First-principles data

At the r2SCAN+rVV10 level, TiI4 adsorbed on bare Si(100), with buckled dimers (p(2×2)) (coverage 0.85 per nm², intact) (remark: at best metastable, as a reacted form is lower in r2SCAN+rVV10) shows a shortest bond from adsorbate I to surface Si of 2.61 Å, a shortest bond from adsorbate Ti to surface Si of 2.54 Å and a largest change in I-Ti bond length on adsorption of 0.408 Å.

At the ωB97M(2) with measured sublimation enthalpies and rev-vdW-DF2's formation energy of the solid level, the reaction Al(CH3CH(CH2)CH3)3(g) + Ni(EtCp)2(g) → NiAl(s) + 2 cyclo[C(CHCH3)CHCHCHCH](g) + 3 CH3C(CH2)CH3(g) + 5/2 H2(g) (remark: the same calculation in ωB97M-V missed its lab check) shows a reaction enthalpy at 298 K of 3.23 eV.

At the scalar-relativistic ωB97M-V level, the iodine–thallium neutral-atom pair in isolation (collision: head-on, energy: CM frame, electronic state: lowest found) (remark: not checked against measurements) shows a distance of closest approach (at 300 eV) of 1.049 Å, a distance of closest approach (at 1000 eV) of 0.785 Å and a distance of closest approach (at 3000 eV) of 0.576 Å.

At the B2GP-PLYP-D3(BJ)//ωB97X-D3(BJ) level, the appearance of F⁺ from gaseous CF3OCHF2 under electron impact (co-products: CHF2OCF2 + 2 e⁻) (parent molecule: difluoromethyl trifluoromethyl ether) (remark: this method's mean absolute error is over its lab check's limit) shows a thermochemical threshold energy at 0 K of 22.68 eV.